Calculated properties

| Compound | System | Method | Remark | Result |
|---|---|---|---|---|
| (110) face of tungsten with a half monolayer of atomic oxygen adsorbed in threefold hollow positions (2×1 periodicity) | bis(ethylcyclopentadienyl)ruthenium adsorbed on a full inhibitor layer of (dimethylamino)trimethylsilane (bound by SiMe3(NMe2) → SiC3H9* + C2H6N*; 1.2 per nm²), 1.70 nm² periodic slab model | transition-state theory on rev-vdW-DF2//r2SCAN+rVV10 | not checked against measurements; with estimated vibrations | Arrhenius activation energy of molecular desorption at 250 °C 0.83 eV; decadic logarithm of the molecular desorption rate constant in s⁻¹ at 150 °C 8.4; decadic logarithm of the molecular desorption rate constant in s⁻¹ at 250 °C 10.3; decadic logarithm of the molecular desorption rate constant in s⁻¹ at 350 °C 11.6 |
| (0001) surface of β-Si3N4 with 6.0 OH and 6.0 NH groups per square nanometre | bis(ethylbenzene)molybdenum adsorbed, 1.50 nm² periodic slab model | transition-state theory on HSE06-D3(BJ)//r2SCAN+rVV10 | not checked against measurements; the slab has a lower form | Arrhenius activation energy of molecular desorption at 250 °C 0.87 eV; decadic logarithm of the molecular desorption rate constant in s⁻¹ at 150 °C 7.8; decadic logarithm of the molecular desorption rate constant in s⁻¹ at 250 °C 9.8; decadic logarithm of the molecular desorption rate constant in s⁻¹ at 350 °C 11.1; decadic logarithm of the molecular desorption rate constant in s⁻¹ at 450 °C 12.1 |
| amorphous SiO2 with 4.1 F per nm² | bis(cyclopentadienyl)ruthenium adsorbed, 1.45 nm² cell | transition-state theory on rev-vdW-DF2//r2SCAN+rVV10 | not checked against measurements; one patch of a glass that a learned potential made; the slab has a lower form | Arrhenius activation energy of molecular desorption at 250 °C 0.42 eV; decadic logarithm of the molecular desorption rate constant in s⁻¹ at 150 °C 11.1; decadic logarithm of the molecular desorption rate constant in s⁻¹ at 250 °C 12.1; decadic logarithm of the molecular desorption rate constant in s⁻¹ at 350 °C 12.7; decadic logarithm of the molecular desorption rate constant in s⁻¹ at 450 °C 13.2 |
| bare Ru(0001) | (cyclopentadienyl)tris(dimethylamido)hafnium adsorbed on a full inhibitor layer of benzenethiol (bound by PhSH → C6H5S* + ½ H2; 1.9 per nm²), 1.57 nm² cell | transition-state theory on optB88-vdW//r2SCAN+rVV10 | not checked against measurements; with estimated vibrations | Arrhenius activation energy of molecular desorption at 250 °C 0.92 eV; decadic logarithm of the molecular desorption rate constant in s⁻¹ at 150 °C 8.2; decadic logarithm of the molecular desorption rate constant in s⁻¹ at 250 °C 10.3; decadic logarithm of the molecular desorption rate constant in s⁻¹ at 350 °C 11.7 |